Computed values

At the MEAM (force field) level, CoFe4 in #69 (+1.5% uniaxial strain along [100]) shows an E_strain of 0.886 meV per atom and a uniaxial stress σ (positive in tension) of 1.602 GPa.
At the DFT (LDA) level, NbYSe4 in #115 (remark: doubtful) shows a density of states N(E) averaged over approximately E_F ± 0.2 eV of 0.247 states/eV per atom.